orthorhombic ScMoGa [#74] | r²SCAN | absorption of a small sphere in water (400 to 700 nm): 15 μm²/μm³ | absorption of a small sphere in water (700 to 1350 nm): 4.7 μm²/μm³
Hf2Sb3Te [Cm] | r2SCAN+rVV10 | elastic constant (C44): 80.6 GPa | elastic constant (C55): 50.8 GPa | elastic constant (C66): 40.8 GPa | elastic constant (C15): 3.8 GPa | elastic constant (C25): 4.1 GPa | elastic constant (C35): -11.6 GPa
cubic Cs2MnSnCl6 [#225] | r2SCAN+U+rVV10 | electrons per atom (filled shells, Cs 5p): 6.0 | band centre from the valence band top (filled shells, Cs 5p): -7.70 eV | electrons per atom (filled shells, Mn 3d): 5.2 | band centre from the valence band top (filled shells, Mn 3d): -3.59 eV | electrons per atom (filled shells, Sn 5s): 1.9 | band centre from the valence band top (filled shells, Sn 5s): -4.84 eV
LaIrAl [Pnma] | r²SCAN (remark: metallic, and in good metals electrons carry most of the heat) | bulk over shear modulus: 3.97 | longitudinal sound speed: 3.79 km/s | transverse sound speed: 1.65 km/s | mean sound speed: 1.86 km/s | Debye temperature: 201 K | minimum lattice thermal conductivity: 0.52 W/(m K)